With transition-state theory on rev-vdW-DF2//r2SCAN+rVV10, we obtain for the reaction InMe3 → InMe2* + Me* (InMe3 = trimethylindium) at a full inhibitor layer of butanethiol (bound by BuSH → C4H9S* + ½ H2; 5.6 per nm²), less one molecule per cell, on TiN (100), bare (surface cell area 1.78 nm², p = 10 Pa) (remark: not checked against measurements; from a constrained structure, not a true saddle; its electronic state is in doubt; other bonds change too; the inhibitors move aside, over an unknown barrier; the product can fall back, so it assumes a further step that takes 1 s; the reference layer relaxed to a lower form; the top may be a constrained point on the way into the layer; with estimated vibrations) a log10 of the site-normalised net rate (s⁻¹) at 150 °C, parallel reactions not considered of -19.2, a log10 of the site-normalised net rate (s⁻¹) at 250 °C, parallel reactions not considered of -18.3 and a log10 of the site-normalised net rate (s⁻¹) at 350 °C, parallel reactions not considered of -17.6.

Calculations on the reaction Mo(CO)6 → Mo(CO)5* + CO on α-cristobalite SiO2(101) with 4.9 NH2 per nm² (1.63 nm² cell, gas at 10 Pa) with transition-state theory on rev-vdW-DF2//r2SCAN+rVV10 (remark: this method missed its lab check on sticking probabilities; the slab has a lower form; the surface is metastable, as it has a lower form) yield a log10 of the site-normalised net rate (s⁻¹) at 150 °C, parallel reactions not considered of -9.3, a log10 of the site-normalised net rate (s⁻¹) at 250 °C, parallel reactions not considered of -7.6, a log10 of the site-normalised net rate (s⁻¹) at 350 °C, parallel reactions not considered of -6.3 and a log10 of the site-normalised net rate (s⁻¹) at 450 °C, parallel reactions not considered of -5.4.